Simulation summary

## diamond cubic Si, chlorine–selenium defect pair (Cl(i)–Se(Si)), charge state 0, Cs symmetry
RPBE at r2SCAN's lattice results
Cl–Si bond length at the defect (64-site supercell, single k-point): 2.095 Å

## 4H-SiC (space group P63mc), As on Si's site next to Cl on C's site, 4H polytype, charge -1, C1 but nearly Cs symmetry
RPBE at r2SCAN's lattice results
minimum Cl-Si bond distance at the defect site: 2.156 Å